First-principles data

## WTe₂ (R3m)
r2SCAN+rVV10 results
theoretical density: 9.38 g cm⁻³
E_hull (compound itself excluded from the hull): 36 meV atom⁻¹
E_coh: 4.55 eV atom⁻¹
experiment: WTe2 (Pmn21): density 9.43 g/cm³

## OsVB₈ (P2₁2₁2)
PBE results
theoretical density: 6.77 g cm⁻³
E_hull (compound itself excluded from the hull): 87 meV atom⁻¹
E_coh: 6.58 eV atom⁻¹
electronic DOS g(E_F): 0.10 per eV per atom